First-principles data

LaSO (space group Cmce, #64) | HSE06@PBE | calculated Eg (direct): 3.146 eV
NaAg2Cl3 (space group I4/mmm, #139), (100) surface, d_slab = 3.9 Å | HSE06 | surface energy σ: 0.23 J m⁻²